First-principles data

formula, symmetry, method, mass loss as F2 in the first decomposition step [%]
Ag2EuF6, P321, r²SCAN, 1.8
FeZrF6, "Immm, No. 71", r2SCAN+U, 14.6